the aqueous cleavage of the Si-O bond of Si(NH2)2(OH)-OSiH3 (a cluster model of silicon oxynitride) by water (helped by NH3), 3 further explicit waters, etchant at 1 mol/L, associative path by ωB97M-V/SMD//B3LYP-D4 (remark: this method missed its lab check; probably overstates the barrier, as another protonated group would leave first) → Gibbs free energy of activation ΔG‡ at 25 °C for the greatest climb from the reactants or any previously reached minimum 73.0 kJ/mol, base-10 logarithm of the per-bond Eyring rate in s⁻¹ at 25 °C and an etchant concentration of 1 mol L⁻¹ 0.0, log k2 (Eyring, per bond, k2 in M⁻¹ s⁻¹, 25 °C, infinite dilution) 2.1
amorphous 5:1:6 indium-gallium-zinc oxide, O atom (neighbours Zn at 2.02 Å (which has 4 O), Ga at 2.07 Å (5 O), Zn at 2.10 Å (4 O), In at 2.21 Å (5 O); 3.83 Å from the defect) at an O vacancy (charge +2; the missing O was bonded to 4 Zn; nearest metals Zn at 2.0 Å, Zn at 2.1 Å, Zn at 2.1 Å, Zn at 2.3 Å and Ga at 3.3 Å), 1 eV smearing, energy calibration from the experimental ZnO peak position by r2SCAN with a full core hole (remark: not checked against measurements; a learned potential made the glass) → oxygen K-edge photoabsorption cross section at peak 1 of 4 0.67 Mb, σ_peak (O K-edge, 2nd of 4 peaks) 0.83 Mb, O K-edge absorption cross section at the 3rd of 4 peaks 0.73 Mb, oxygen K-edge X-ray absorption cross section at peak 4 of 4 0.74 Mb
breaking of the Si-N bond by OH⁻(aq) in SiN_x modeled as the cluster Si(OH)₃-NH₂, 2 additional explicit water molecules, 1 M etchant, associative mechanism by ωB97M-V/SMD//B3LYP-D4 (remark: this method missed its lab check) → free energy of adduct intermediate IM3 with respect to the isolated reactants at 25 °C -8.2 kJ/mol, ΔG‡ of TS4 (Si–N bond scission) measured from the separated reactants at 25 °C -7.0 kJ/mol, relative Gibbs energy of the post-reaction complex (25 °C, separated reactants as zero) -62.5 kJ/mol
gaseous Zn(OH)(hfac), name: (hexafluoroacetylacetonato)(hydroxo)zinc by binary-encounter-Bethe (BEB) theory on G0W0 levels//ωB97X-D3(BJ) (remark: this method missed its lab check) → peak electron-impact TICS 21.9 Å²
reaction Si3H8* → SiH3SiH2* + SiH3* on Ni-terminated δ-Ni2Si(100) (axes b < a < c) precovered with 2.9 PF3 per nm², slab area 1.05 × 10⁻¹⁴ cm² per cell by harmonic transition-state theory on RPBE//rev-vdW-DF2 (remark: the layer rearranges into a higher form than its reference, and a lower one may exist; the barrier may be too low, as DFT didn't follow the whole path) → log10 of the reverse rate coefficient in s⁻¹ per surface site at 300 °C, for unit coverages of the reacting species 0.1, base-10 logarithm of the reaction probability per incident gas molecule at 300 °C, if not blocked by the layer -0.1
Ti5Si3 (P63/mcm), interstitial Cr by DFT-r2SCAN (remark: not checked against measurements) → solution energy of Cr relative to bulk Cr 2.50 eV
4H-SiC, Ti_{Si}–Hᵢ complex, 4H polytype, charge 0, spin 1/2, on the quasi-cubic site of Si, about Cs symmetry, nucleus: C with 4 Si at 1.89 to 1.91 Å, 5.15 Å from the atom with the most spin by r2SCAN on HSE06 geometries (remark: this charge is never the stable one) → atomic spin population (Voronoi partitioning) 0.012 electrons
amorphous HfO₂ surface with F at an areal density of 6.7 atoms/nm², surface Hf atom (bonded to 3 O and 4 F, and to Cl of the adsorbate; 2.7 Å below the adsorbate-free surface's top heavy atom) beside intact adsorbed HCl, surface coverage 0.84 nm⁻² by r2SCAN ΔSCF on r2SCAN+rVV10 geometries (remark: its lab check passed, but had no case like this; one small patch, and a learned potential made the glass; the surface is metastable, as it has a lower form; at best metastable, as a reacted form is lower; less sure for a transition metal in a compound) → ΔBE(Hf 4f7/2) vs. the substrate peak 0.93 eV, initial-state part of BE(Hf 4f7/2) − BE(substrate Hf 4f7/2) 0.76 eV, screening component of the substrate-referenced hafnium 4f7/2 binding-energy shift 0.17 eV
wz-GaN:Ca,Si with 8.33% Ca and 8.33% Si as percentages of all cation sites, film orientation (0001), 0% biaxial strain, single quasi-random Ga₄₀Ca₄Si₄N₄₈ supercell, mono-domain by DFT-r2SCAN (remark: not checked against measurements) → elastic tensor component C11 318 GPa, elastic tensor component C12 123 GPa, elastic tensor component C13 102 GPa, elastic tensor component C33 339 GPa, elastic tensor component C44 84 GPa
amorphous oxide of In and Ga in the atomic ratio 1:5, O atom (bonded to 3 Ga; 3.13 Å from the defect) at an O vacancy holding one H (charge -1; as H on metal; the missing O was bonded to 3 Ga; nearest metals Ga at 1.8 Å, Ga at 1.8 Å, Ga at 2.6 Å, Ga at 3.4 Å and Ga at 3.5 Å) by LAK on r2SCAN geometries (remark: such values missed their lab check; a learned potential made the glass; metals trap two of the electrons, and in HSE06 such forms are almost never as stable as charge +1; includes a lasting rearrangement of the glass) → ¹⁷O quadrupolar coupling constant C_Q 5.99 MHz
Si₃N₄ on the polar planes of Al₀.₂₅Ga₀.₇₅N, N atom (bonded to 1 N at 1.51 Å and 2 Si at 1.80 to 1.90 Å; 3.1 Å from the defect's centre; 2.2 Å into the amorphous Si3N4 from the interface at the N face (000-1) of Al0.25Ga0.75N) at an N dangling bond (backed by two Ga and one Al) (charge +1; 0.6 Å into the Al0.25Ga0.75N from the interface at the N face (000-1) of Al0.25Ga0.75N) in a stack by HSE06 ΔSCF (remark: atoms' shifts narrowly missed their lab check; one small model of the interface; the defect has rebonded away from its first site) → N 1s chemical shift relative to the same atom in the absence of the defect 3.22 eV
α-Al₂O₃ (R-3c, rhombohedral), W_{Al} center, total spin moment of 1 μB in the -2 charge state and 0 μB in the -3 charge state by HISS (remark: one charge is never the lowest (negative U); a lower state was found; such values missed their lab check) → vertical optical transition energy for electron ionization at q = -3 2.99 eV, vertical emission energy for radiative hole capture at charge state -3 6.46 eV
amorphous oxide of Ga and Zn in the atomic ratio 1:1, Ga atom (with a share of the trapped electrons; neighbours O at 1.87, 1.93 and 1.95 Å; nearest metal Ga at 2.49 Å; 1.63 Å from the defect) at an O vacancy (charge 0; the missing O was bonded to 2 Ga and 2 Zn; nearest metals Ga at 1.2 Å, Ga at 1.6 Å, Zn at 2.4 Å, Zn at 2.4 Å and Zn at 3.4 Å) by r2SCAN ΔSCF (remark: not checked against measurements; a learned potential made the glass) → Ga 2p chemical shift in binding energy, referenced to the average of all Ga sites in the defect-free film -0.21 eV
Zr diffusion along the (11-21)[1-100] symmetric tilt grain boundary in hcp Ru by DFT-PBEsol (remark: the same calculation in r2SCAN missed its lab check) → ΔE_seg (reference: most stable solute site in bulk Ru, negative = segregation favored) -0.56 eV
amorphous In-Ga-Zn oxide (In:Ga:Zn = 3:2:1), O atom (bonded to 2 In and 2 Ga; to 2 In and 1 Ga without the defect; 3.28 Å from the defect) at an O vacancy holding two H (charge 0; as two H on metals; the missing O was bonded to 2 In, 1 Ga and 1 Zn; nearest metals Zn at 1.7 Å, Ga at 2.0 Å, In at 2.8 Å, In at 2.8 Å and In at 3.2 Å) by DFT-r2SCAN (remark: not checked against measurements; a learned potential made the glass; includes a lasting rearrangement of the glass; with the core hole its sign may differ) → initial-state contribution to the O 1s binding energy shift from the average over O atoms in the defect-free film 0.32 eV, initial-state ΔBE(O 1s) vs. the same atom without the defect 0.40 eV
initially bare Si(100), with buckled dimers (p(2×2)), then modified (added Br: 10.2 per nm²), recoil ejection of Br from the surface, kick along the outward normal to the Br atom, which has 1 Br-Si bond to the surface and is outermost, 1.18 nm² cell at 0 K, one trajectory after a recoil of 3.014 eV, the departing fragment being the kicked atoms with any ligands that hung on them, less any that have broken away by r2SCAN molecular dynamics → E⊥ of the departing fragment at 375.07 fs 0.17 eV
amorphous Ga2O3, O atom (bonded to 3 Ga; 2.72 Å from the defect) at an O vacancy (charge 0; the missing O was bonded to 3 Ga; nearest metals Ga at 1.4 Å, Ga at 1.8 Å, Ga at 2.2 Å, Ga at 2.8 Å and Ga at 3.0 Å) by DFT-r2SCAN (remark: such values missed their lab check; a learned potential made the glass) → ¹⁷O quadrupolar coupling constant C_Q 5.04 MHz, ηQ 0.42
calcium- and tantalum-codoped HfO₂, space group Pbcn (No. 60), cation-site fractions 6.25% Ca and 12.5% Ta, zero external stress, random alloy modelled by one Hf₂₆Ta₄Ca₂O₆₄ SQS by r2SCAN+rVV10 → mean Ta charge state from Bader partitioning, positive for electron loss 3.05 e, mean Hf charge state from Bader partitioning, positive for electron loss 2.73 e, mean Ca charge state from Bader partitioning, positive for electron loss 1.60 e, mean O charge state from Bader partitioning, positive for electron loss -1.35 e
the gas-phase protolysis PtCl2(CO)2 + CH3C(O)OH → Pt(CH3C(O)O)Cl(CO)2 + HCl by transition-state theory with Eckart tunneling on CCSD(T)//ωB97X-D3(BJ) (remark: the same calculation in ωB97M-V missed its lab check on rates; its basis overbinds saddles with such heavy atoms, so the barrier is probably too low) → log10 of the bimolecular rate constant in cm³/(molecule·s) at 100 °C (high-pressure limit) -20.2, log10 of the bimolecular rate constant in cm³/(molecule·s) at 200 °C (high-pressure limit) -19.1, log10 of the bimolecular rate constant in cm³/(molecule·s) at 300 °C (high-pressure limit) -18.5, log10 of the bimolecular rate constant in cm³/(molecule·s) at 400 °C (high-pressure limit) -18.0
amorphous 10:1:1 indium-gallium-zinc oxide, O atom (bonded to 3 In and 1 Zn; 2.79 Å from the defect) at an O vacancy holding one H (charge +1; as H on metal; the missing O was bonded to 4 In; nearest metals In at 2.0 Å, In at 2.5 Å, In at 2.6 Å, In at 3.4 Å and In at 4.2 Å) by DFT-r2SCAN (remark: such values missed their lab check; a learned potential made the glass) → ¹⁷O quadrupolar coupling constant C_Q 2.61 MHz, ηQ 0.87
cleavage of the Sc–O bond by HF in water for the Sc(OH)F(H₂O)-OSc(OH)₂(H₂O) cluster model of Sc₂O₃, 3 extra explicit H2O, [etchant] = 1 M, incoming ligand coordinates to the metal first by ωB97M-V/C-PCM//B3LYP-D4 (remark: this method missed its lab check; includes the metal's uptake of water; the metal may hold too few waters; forms with a further bridge, which can be much lower, were left out) → ΔGRC relative to isolated reactants (T = 25 °C) -117.8 kJ/mol, Gibbs free energy of the first transition state (Sc-F bond formation) relative to the separated reactants at 25 °C -98.0 kJ/mol, free energy at 25 °C of the intermediate with the bond unbroken and a new non-aqua ligand on the metal centre, relative to the isolated reactants -169.9 kJ/mol, ΔG of TS2 vs. separated reactants (Sc–O cleavage, 25 °C) -116.5 kJ/mol, relative Gibbs energy of the post-reaction complex (25 °C, separated reactants as zero) -137.0 kJ/mol
TiAlN₂ (I4₁/amd, tetragonal), Br diffusing interstitially, kick-out ground state (Br substituting for N, the N ejected), highest-energy transition state of the three-dimensional diffusion network, 4 N, 2 Al and 2 Ti neighbours of Br, Al atoms pushed off their sites by DFT-r2SCAN → lower local-mode energy ħω_⊥ of bromine transverse to the path (frozen host) 37 meV, higher vibrational energy ħω of Br perpendicular to the migration path (host atoms fixed) 44 meV
dissociation of adsorbed MoOCl₃ into adsorbed MoOCl₂ and Cl on CH₃-precovered Mo(110) (7.1 CH₃ per nm²), slab area 1.12 × 10⁻¹⁴ cm² per cell by optB88-vdW//rev-vdW-DF2 (remark: the same calculation in rev-vdW-DF2 missed its lab check on clean surfaces' barriers; the barrier may be too high, as the path starts above the reactants' lowest state; the saddle has no imaginary mode on a rigid slab; the layer rearranges into a higher form than its reference, and a lower one may exist; an earlier saddle may be higher) → ETS − E(gas-phase reactant) -1.57 eV, coverage-induced shift of the transition-state energy from its clean-surface value, both relative to the gas phase 3.53 eV
bare (001) surface of C54-TiSi₂, surface Ti atom (bonded to 8 Si, and to Cl of the adsorbate; level with the adsorbate-free surface's top heavy atom; one of 3 alike) beside reacted WCl5 (split into Cl4W (on Si and Ti) and Cl (on Ti)), surface coverage 0.64 nm⁻² by r2SCAN ΔSCF on r2SCAN+rVV10 geometries (remark: its lab check passed, but had no case like this; the thin slab distorts; the surface is metastable, as it has a lower form; its calibration, in a metal, may not carry over; other products may be lower) → BE(Ti 2p3/2) relative to the Fermi edge with single-line experimental calibration 454.10 eV